Calculated properties

OFR2 predicts that Nb<sub>2</sub>N in Pnnm (remark: doubtful: it includes the strain energy of another functional's geometry) has a ΔH<sub>f</sub> of -1.07 eV per atom. Experiment gives Nb2N (phase not stated) a formation enthalpy of -59.9 kcal/mol (298 K).
DFT-PBEsol predicts that MoVW<sub>2</sub>C<sub>4</sub> in R3m has a ΔH<sub>f</sub> of -0.02 eV per atom.
DFT-HSE06 predicts that SnAg<sub>2</sub>MgSe<sub>3</sub>Te in Cm has a ΔH<sub>f</sub> of -0.55 eV per atom.
DFT-HSE06 gives ZnIr<sub>3</sub> in P-6m2 a ΔH<sub>f</sub> of -0.04 eV per atom.